Computed values

With HSE06 on r2SCAN geometries, we obtain for titanium on the silicon sublattice at the C-core 30° Shockley partial dislocation in SiC (F4̄3m, No. 216) (Burgers vector 1/6⟨112⟩, line along ⟨110⟩, glide plane (111), core structure: glide set, with its core atoms paired along the line, one defect per 12.3 Å of line) (remark: the same calculation in r2SCAN missed its lab check in Si) a segregation energy to the dislocation with EF at VBM + 0.53 eV, sign chosen so that positive means attraction of 0.75 eV and a segregation energy to the dislocation with EF at VBM + 2.23 eV, sign chosen so that positive means attraction of 0.75 eV.
Calculations on a pair made of gallium on the silicon site and gallium on the silicon site in low quartz (SiO₂) (charge -1, spin 1/2, about C1 symmetry, nucleus: Ga with 4 O at 1.77 to 1.92 Å, part of the defect, 1.92 Å from the atom with the most spin) with HSE06 hybrid DFT (remark: the isotropic part lacks core polarization) yield a smallest-magnitude principal value of the ⁶⁹Ga hyperfine tensor of -64.9 MHz, a ⁶⁹Ga principal hyperfine coupling constant (second largest in magnitude) of -67.4 MHz and a gallium-69 hyperfine parameter along the principal axis of strongest coupling of -70.4 MHz.
With LAK on r2SCAN geometries, we obtain for an O atom (bonded to 1 Ga and 2 Zn; 2.86 Å from the defect) at interstitial H (charge -1; as H on metal; nearest metals Ga at 1.6 Å, Zn at 1.7 Å, Zn at 2.7 Å, Ga at 2.7 Å and Ga at 3.2 Å) in amorphous GaZnO_x (Ga/Zn = 1/1) (remark: such values missed their lab check; a learned potential made the glass; usually not the lowest form at this charge; includes a lasting rearrangement of the glass) a ¹⁷O QCC (C_Q) of 4.38 MHz.
Calculations on an O atom (neighbours Ga at 1.86 Å (which has 5 O), Ga at 1.89 Å (5 O), In at 2.11 Å (5 O)) in amorphous In-Ga-Zn oxide (In:Ga:Zn = 1:4:1) (defect-free, quenched sample 7) with HSE06 ΔSCF on r2SCAN geometries (remark: not checked against measurements; a learned potential made the glass) yield a ΔBE(O 1s) relative to the O mean in the defect-free film of -0.28 eV.
With HSE06 on r2SCAN+rVV10 geometries, we obtain for Pca2₁ ZrO₂ with Sc on 9.38% and V on 9.38% of the cation sites (stress-free, one Zr₂₆Sc₃V₃O₆₄ SQS, homogeneous ferroelectric reversal, oxygen shifting across the cation planes via the Pbcm phase) (remark: not checked against measurements) a polarization reversal barrier of 143.9 meV per formula unit.
With RPBE on r2SCAN geometries, we obtain for yttrium on the aluminum site in Al₃Sc (Pm3̄m, No. 221) (remark: not checked against measurements) a defect formation energy of dissolved Y, chemical potentials fixed by bulk Y and bulk Al of 1.65 eV.
Calculations on the decomposition of adsorbed Mo(NH₃)(PF₃)₄ to adsorbed Mo(PF₃)₄ and NH₃ over the Mo/N-terminated (001) surface of β-Mo₂N with harmonic transition-state theory on RPBE//rev-vdW-DF2 (remark: the program warned about an electronic state; further bonds break past the saddle) yield a log10 of the site-normalized backward rate constant in s⁻¹ at unit coverages, 300 °C of -6.3.
Calculations on germanium on the lanthanum site in A-type La₂O₃ (net spin moment: 1 μB for charge 0, 0 μB for charge -1, metastable defect configuration for charge 0) with r2SCAN meta-GGA (remark: one charge is never the lowest (negative U); such energies were too low in their lab check) yield a vertical emission energy for radiative capture of an electron by the defect in charge state 0 of 1.28 eV and a vertical optical transition energy for electron ionization at q = -1 of 3.61 eV.
Calculations on oxygen interstitial defect in a-In-Ga-O, In/Ga = 1/5 (at a site where it rests at charge 0 as a peroxide ion, with O bonded to Ga at 1.87 Å, Ga at 2.12 Å, and O bonded to Ga at 1.89 Å, Fermi level at the conduction band minimum, against ½O2) with DD-PBE0 (remark: a learned potential made the glass; not checked against measurements, and a related check on crystals missed; a single hole may be bound too weakly; one site in one model; includes a lasting rearrangement of the glass) yield a formation energy of the defect in the -1 charge state of -0.58 eV.
Calculations on the H-O interstitial pair in Co (Fm3̄m, No. 225) (pair at 4.31 Å in a cell of 108 lattice sites, no bridging host atoms, 6 Co in the first shell of H, 6 in that of O) with r2SCAN meta-GGA (remark: not checked against measurements; r2SCAN overstates cobalt's moment) yield a binding energy (positive for attraction) of -0.001 eV.
With PBEsol on HSE06 geometries, we obtain for a pair made of gallium at a substitutional site and nitrogen at a substitutional site in diamond-cubic Ge (Fd3̄m, No. 227) (at the measured lattice, charge -1, spin 1/2, about C3v symmetry, nucleus: Ge with 1 N at 2.08 Å and 3 Ge at 2.50 Å, with the most spin, mean of 3 alike) (remark: the cell is far too small for this state; sensitive to the k-mesh) a site spin magnetisation (Voronoi-cell integration) of 0.052 electrons.
With HSE06 ΔSCF on r2SCAN+rVV10 geometries, we obtain for a C atom (bonded to 2 H, C and Zn; C-C 1.53 Å, C-Zn 1.99 Å) of intact adsorbed ZnEt2 on bare (101̄0) β-Si₃N₄ (surface coverage 0.76 nm⁻²) (remark: not checked against measurements; at best metastable, as a reacted form is lower) a C 1s BE shift from C bonded to 2 H, C and Zn in gaseous ZnEt2 of -1.72 eV.
With PBEsol (partly with r2SCAN force constants) + T-matrix, we obtain for sodium on the zinc site in ZnInGaO₄ (R3m, No. 160) (ordered model, q = -1) (remark: not checked against measurements; the defect's scattering is probably a little low; a charged defect's resonance can depend on the cell's size; the change in the bonds probably reaches beyond the atoms calculated; the real, disordered material conducts heat much less well) a lowest phonon scattering resonance frequency (sharp or broad) from phase-shift analysis of 4.7 THz.
Calculations on the reaction Si-O + H2S → Si-SH + H-O of one molecule with one Si-O bond in amorphous SiOCN containing 11 atomic percent hydrogen (modeled as Si₄₀O₄₀N₁₈C₁₀H₁₄) (Si–O scission at a site chosen as representative, 1.66 Å bond, target Si bound to 2 O, 1 N and 1 C, leaving-group O shared by 2 Si with a bridging angle of 120°) with transition-state theory on r2SCAN+rVV10 (remark: not checked against measurements; the glass is a bond-switching model; may be several orders of magnitude too high; rough, as the saddle's unstable mode wasn't resolved; the attacked bond doesn't fully break; no tunnelling or back reaction) yield a log₁₀ k (k in s⁻¹, from the reactant complex, 25 °C) of -29.3 and a log10(r/s⁻¹) for the per-bond rate r at 25 °C and an equilibrium gas pressure of 1 bar of -39.2.
Calculations on a Ga atom (bonded to 4 O; 3.21 Å from the defect) at interstitial H (charge +1; as a hydroxyl; nearest metals Zn at 2.4 Å, Zn at 2.5 Å, Zn at 2.5 Å, Zn at 2.6 Å and Zn at 2.8 Å) in amorphous GaZnO_x (Ga/Zn = 1/5) with r2SCAN meta-GGA (remark: such values missed their lab check; a learned potential made the glass; includes a lasting rearrangement of the glass) yield a C_Q (e²qQ/h) of ⁷¹Ga of -16.1 MHz and an EFG asymmetry parameter η of 0.49.
Calculations on a pair made of strontium on the hafnium site and tantalum on the hafnium site in HfO₂ (Pca2₁, No. 29) (most favourable atomic arrangement for each defect charge) with HSE06 hybrid DFT (remark: the supercell may bias an open shell's anisotropy; not checked against measurements) yield a ∂E^f/∂ε_biax, (001) plane, tensile ε > 0, q = -2, EF = VBM of -230 meV/% and a strain coefficient of the formation energy for uniaxial stress along [100], tension positive, charge state q = -2, EF = VBM of -18 meV/%.
Calculations on a Zn atom (bonded to 4 O; 2.82 Å from the defect) at interstitial H (charge +1; as a hydroxyl; nearest metals Ga at 2.5 Å, Zn at 2.5 Å, Zn at 2.8 Å, Ga at 3.0 Å and Zn at 3.3 Å) in amorphous GaZnO_x (Ga/Zn = 1/2) with r2SCAN meta-GGA (remark: such values missed their lab check; a learned potential made the glass; includes a lasting rearrangement of the glass) yield a nuclear quadrupole coupling constant C_Q of ⁶⁷Zn of -12.2 MHz and an EFG asymmetry parameter η of 0.80.
With r2SCAN meta-GGA, we obtain for a two-Si-coordinated N dangling bond with extra H near the interface of Si₃N₄ and the polar faces of Al₀.₂₅Ga₀.₇₅N (1.8 Å into amorphous Si₃N₄ from interface 2 (N face, (0001̄), of Al₀.₂₅Ga₀.₇₅N)) (remark: one site in one model; shallow levels aren't counted; a lower structure may be missing) a charge state stable throughout the band gap of Al₀.₂₅Ga₀.₇₅N of 0.00 e.
With HSE06 hybrid DFT, we obtain for Cl_O in amorphous In-Zn oxide (In:Zn = 1:3) (O site, d(O–Zn) = 1.92, 2.15 Å and d(O–In) = 2.17, 2.43 Å in the pristine structure) (remark: a learned potential made the glass; not checked against measurements; one site in one model; includes a lasting rearrangement of the glass) a reaction energy for filling the oxygen vacancy with ½Cl₂ (charge state 0 → +1, Fermi level at the CBM, negative if favorable) of -1.88 eV and a reaction energy for filling the oxygen vacancy with ½Cl₂ (charge state +2 → +1, Fermi level at the CBM, negative if favorable) of -1.75 eV.
With ωB97M-V//ωB97X-D3(BJ), we obtain for gaseous CoF(iPr-amd) (name: (N,N'-diisopropylacetamidinato)fluorocobalt) (remark: a ground state's spin is unsure; not a one-electron transition, so may not be a spectrum's first strong band) an energy change on structural relaxation of the cation after vertical ionization of -0.13 eV.
Calculations on an In atom (bonded to 6 O; to 5 O without the defect; 2.98 Å from the defect) at an O vacancy holding two H (charge +2; as one H on metal and a hydroxyl; the missing O was bonded to 3 In and 1 Ga; nearest metals Ga at 1.8 Å, In at 2.2 Å, In at 2.5 Å, In at 2.8 Å and In at 3.6 Å) in a-InGaZnO (In:Ga:Zn = 10:1:1) with r2SCAN meta-GGA (remark: not checked against measurements; a learned potential made the glass; includes a lasting rearrangement of the glass; without the cell's charged background, about 0.2 eV higher per unit of positive charge; with the core hole its sign may differ) yield an initial-state chemical shift of the In 1s binding energy from its mean in the defect-free film of -0.20 eV and an initial-state indium 1s core-electron binding energy minus that of the same atom without the defect of 0.13 eV.
With HISS, we obtain for an O vacancy near the interface of SiO2 on the polar faces of 4H-SiC (5.0 Å into the amorphous SiO2 from interface 1, the Si face, (0001), of 4H-SiC against SiO2) (remark: one site in one model; one charge is only metastable; the same calculation in HSE06 missed its lab check) a +1/0 trap level above the valence band edge of 4H-SiC of -0.25 eV.
Calculations on a Ga atom (bonded to 4 O; 3.63 Å from the defect) at interstitial H (charge +1; as a hydroxyl; nearest metals Ga at 2.3 Å, Ga at 2.4 Å, Ga at 2.4 Å, Ga at 2.5 Å and Ga at 2.9 Å) in Ga₂O₃ in the amorphous phase with LAK on r2SCAN geometries (remark: such values missed their lab check; a learned potential made the glass) yield a C_Q (e²qQ/h) of ⁷¹Ga of 20.9 MHz.
Calculations on O-adsorbed ZrN(100) (θ = 2.4 O/nm², initially adsorbate-free surface) (0.84 nm² surface cell) with r2SCAN+rVV10 (remark: a rebuilt layer, which a real surface needn't reach) yield a mean Bader charge before modification of surface Zr bonded to 1 O of the added atoms of 1.99 e, a mean net atomic charge (Bader) after modification, surface Zr with 1 added O neighbors of 2.26 e, an average initial length of the Zr–N back bonds left unbroken by the modification, for surface Zr atoms that bond to 1 added O of 2.268 Å and a final mean length of surviving Zr–N back bonds at surface Zr coordinated by 1 added O of 2.323 Å.